monoclinic Mo3S3Te5W in Pm, No. 6 (under 1 GPa) was studied in vdW-DF, where its average volume per atom equals 24.9 Å^3/atom.